Calculated properties

- β-Si₃N₄(0001) with NH₂ at 6.0 × 10¹⁴ cm⁻² and NH at 6.0 × 10¹⁴ cm⁻², reaction N-H* + N-Zr(NMe2)3* → (N)2Zr(NMe2)2* + HNMe2 (later ligand exchange; following N-H* + Zr(NMe2)4 → N-Zr(NMe2)3* + HNMe2; the grafted Zr is bonded to one NH and one NH2 of the surface), periodic cell with a 1.50 nm² cross section: r2SCAN+rVV10 (remark: may be largely strain) length of the new Zr-N bond in the product 2.23 Å